Q: What does DFT-PBEsol give for CrB-type ZrNi (-0.8% biaxial strain parallel to (001))?
A: The N(E) within ~0.2 eV of E$_F$ is 0.715 states/eV per atom, the avg. Fermi velocity v$_F$ is 3.021 10⁵ m/s, the energy relative to the unstrained structure is 1.180 meV atom⁻¹ and the mean in-plane stress σ$_∥$ (positive = tensile) is -1.333 GPa.

Task: estimate the r2SCAN+rVV10 result for MoSn2S6 (C2/m) (+2% uniaxial strain along [100], other dimensions held).
Answer: N(E) within ~0.2 eV of E$_F$ 0.243 states/eV per atom, spin polarization P close to the Fermi level 35.68 % and maximum spin magnetic moment on a single atom 1.358 Bohr magnetons

Q: What does DFT-PBE give for W$_2$MoGeSi$_5$ (Cm) (remark: doubtful)?
A: The N(E) within ~0.2 eV of E$_F$ is 0.104 states/eV per atom.

Q: What does DFT-PBEsol give for WMoSi$_4$ (Cmmm)?
A: The N(E) within ~0.2 eV of E$_F$ is 0.083 states/eV per atom.

Q: What does DFT-PBEsol give for HfSnS$_4$ (Cmmm) (+1.5% strain applied along the [100] axis)?
A: The N(E) within ~0.2 eV of E$_F$ is 0.073 states/eV per atom, the energy relative to the unstrained structure is 2.486 meV atom⁻¹ and the stress along the uniaxial loading direction (positive for tension) is 2.454 GPa.

Q: What does DFT-PBE give for NiAs-type MoN (P6$_3$/mmc) ([1-100]–[11-20] shear strain: +4.5%)?
A: The N(E) within ~0.2 eV of E$_F$ is 0.477 states/eV per atom and the avg. Fermi velocity v$_F$ is 6.927 10⁵ m/s.

Task: estimate the DFT-PBE result for NdRuO$_3$ (Pm-3m) (in the unit cell of NdCoO$_3$).
Answer: N(E) within ~0.2 eV of E$_F$ 1.566 states/eV per atom, spin polarization P close to the Fermi level 69.35 % and maximum spin magnetic moment on a single atom 3.119 Bohr magnetons

Q: What does RPBE give for LaYRu4Sb4 (C2/m) (+1.5% uniaxial strain along [001])?
A: The N(E) within ~0.2 eV of E$_F$ is 0.473 states/eV per atom.

Task: estimate the DFT-PBE result for Ni$_5$AgSn$_2$ (Amm2) (at p = 5 GPa).
Answer: N(E) within ~0.2 eV of E$_F$ 0.585 states/eV per atom

Q: What does LAK give for FeCdIn8 (C222) (+5.4% shear strain between [010] and [100])?
A: The N(E) within ~0.2 eV of E$_F$ is 0.418 states/eV per atom, the spin polarization P close to the Fermi level is -21.18 % and the maximum spin magnetic moment on a single atom is 2.558 Bohr magnetons.

Task: estimate the DFT-r2SCAN result for AuBiTeSe (R3m).
Answer: N(E) within ~0.2 eV of E$_F$ 0.259 states/eV per atom and avg. Fermi velocity v$_F$ 6.972 10⁵ m/s

Q: What does DFT-PBE give for RuCoNiSi$_6$ (Imm2) (+0.5% biaxial strain parallel to (001))?
A: The N(E) within ~0.2 eV of E$_F$ is 0.384 states/eV per atom, the energy relative to the unstrained structure is 0.516 meV atom⁻¹ and the mean in-plane stress σ$_∥$ (positive = tensile) is 1.164 GPa.

Task: estimate the DFT-PBE result for In2PBi (R3m).
Answer: N(E) within ~0.2 eV of E$_F$ 0.176 states/eV per atom and avg. Fermi velocity v$_F$ 3.568 10⁵ m/s

Q: What does DFT-PBEsol give for RuPd (R-3m)?
A: The N(E) within ~0.2 eV of E$_F$ is 1.413 states/eV per atom and the avg. Fermi velocity v$_F$ is 3.841 10⁵ m/s.

Q: What does DFT-PBE give for W4Mo (C2/m)?
A: The N(E) within ~0.2 eV of E$_F$ is 0.494 states/eV per atom.

Q: What does DFT-PBEsol give for hexagonal NiSe (P6$_3$/mmc) ((0001) plane strained biaxially by +2%, remaining dimensions unchanged)?
A: The N(E) within ~0.2 eV of E$_F$ is 0.689 states/eV per atom, the energy relative to the unstrained structure is 10.70 meV atom⁻¹ and the mean in-plane stress σ$_∥$ (positive = tensile) is 5.729 GPa.

Q: What does DFT-r2SCAN give for Pb5C3Ge2 (P3m1)?
A: The N(E) within ~0.2 eV of E$_F$ is 0.265 states/eV per atom.

Q: What does DFT-PBEsol give for VN (P6$_3$/mmc)?
A: The N(E) within ~0.2 eV of E$_F$ is 0.356 states/eV per atom.

Q: What does DFT (LDA) give for body-centered cubic Ag?
A: The N(E) within ~0.2 eV of E$_F$ is 0.267 states/eV per atom, the avg. Fermi velocity v$_F$ is 14.14 10⁵ m/s, the C$_{11}$ is 141.4 GPa, the C$_{12}$ is 147.3 GPa and the C$_{44}$ is 86.52 GPa.

Task: estimate the DFT-r2SCAN result for NbMoO$_5$ (Amm2) (-1.5% strain applied along the [001] axis).
Answer: N(E) within ~0.2 eV of E$_F$ 0.156 states/eV per atom, spin polarization P close to the Fermi level 65.89 % and maximum spin magnetic moment on a single atom 0.811 Bohr magnetons

Task: estimate the DFT-PBEsol result for a two-dimensional (2D) nanosheet of ZnSc$_2$S$_4$ (in the unit cell of ZnAl$_2$S$_4$).
Answer: N(E) within ~0.2 eV of E$_F$ 0.327 states/eV per atom

Task: estimate the DFT-r2SCAN result for Ru$_9$Pt (P-6m2) (at p = 3 GPa).
Answer: N(E) within ~0.2 eV of E$_F$ 0.834 states/eV per atom

Q: What does AM05 give for MnCoNi2 (F-43m)?
A: The N(E) within ~0.2 eV of E$_F$ is 1.607 states/eV per atom, the avg. Fermi velocity v$_F$ is 1.368 10⁵ m/s, the spin polarization P close to the Fermi level is -43.01 % and the maximum spin magnetic moment on a single atom is 2.918 Bohr magnetons.

Q: What does AM05 give for rock-salt ScN (Fm-3m) (-3.6% uniaxial strain along [110], other dimensions held)?
A: The N(E) within ~0.2 eV of E$_F$ is 0.036 states/eV per atom, the energy relative to the unstrained structure is 20.99 meV atom⁻¹ and the stress along the uniaxial loading direction (positive for tension) is -17.23 GPa.

Task: estimate the PBEsol+D3(BJ) result for Ca$_2$LaCP (P4mm).
Answer: N(E) within ~0.2 eV of E$_F$ 0.160 states/eV per atom

Task: estimate the DFT (LDA) result for a two-dimensional (2D) nanosheet of SnSTe.
Answer: N(E) within ~0.2 eV of E$_F$ 0.208 states/eV per atom

Task: estimate the DFT-PBEsol result for V$_6$PtPd (Pm-3) ((001) plane strained biaxially by +1.5%, remaining dimensions unchanged).
Answer: N(E) within ~0.2 eV of E$_F$ 1.436 states/eV per atom, energy relative to the unstrained structure 9.575 meV atom⁻¹ and mean in-plane stress σ$_∥$ (positive = tensile) 7.529 GPa

Q: What does PW91 give for TaZrTi$_2$Si$_4$ (Pm)?
A: The N(E) within ~0.2 eV of E$_F$ is 0.451 states/eV per atom.

Q: What does DFT-PBEsol give for Cd$_2$Bi (P6$_3$/mmc) (remark: doubtful)?
A: The N(E) within ~0.2 eV of E$_F$ is 0.505 states/eV per atom.

Q: What does DFT-PBEsol give for Re$_3$B (Cmcm) (-2.4% uniaxial deformation along [100], cell otherwise fixed)?
A: The N(E) within ~0.2 eV of E$_F$ is 0.533 states/eV per atom.

Task: estimate the PBE+D3(BJ) result for VPtTe$_4$ (P2/m) (-1% biaxial strain parallel to (001)).
Answer: N(E) within ~0.2 eV of E$_F$ 0.554 states/eV per atom, spin polarization P close to the Fermi level 42.54 %, maximum spin magnetic moment on a single atom 1.603 Bohr magnetons, energy relative to the unstrained structure 1.040 meV atom⁻¹ and mean in-plane stress σ$_∥$ (positive = tensile) -0.650 GPa

Q: What does DFT-PBE give for NiZnInSb (P3m1) (+0.5% biaxial strain in the (0001) plane)?
A: The N(E) within ~0.2 eV of E$_F$ is 0.396 states/eV per atom, the avg. Fermi velocity v$_F$ is 7.670 10⁵ m/s, the energy relative to the unstrained structure is 0.444 meV atom⁻¹ and the mean in-plane stress σ$_∥$ (positive = tensile) is 0.734 GPa.